First-principles data

According to r²SCAN-D4//ωB97X-D3(BJ), the insertion channel of the gas-phase SiCl₂ + SiCl(CH₃)₃ reaction leading to CH₃Si(CH₃)₂SiCl₃ (remark: the same calculation in ωB97M-V missed its lab check on activation energies) has an activation enthalpy at 298 K (from separated reactants, singlet path) of 30.6 kJ/mol.
At the PW6B95-D3(BJ)//ωB97X-D3(BJ) level, the gas-phase reaction Si(CH3)3(NHSi(CH3)3) + cyclo[NHSiH2NHSiH2] → Si(CH3)3(NHSiH2NHSiH2NHSi(CH3)3) (second reactant: a molecular model of a silazane ring of two Si; surface modeled: silicon nitride) (remark: not checked against measurements; a structure keeps a stray imaginary mode) shows an activation enthalpy at 298 K (from separated reactants, singlet path) of 66.2 kJ/mol.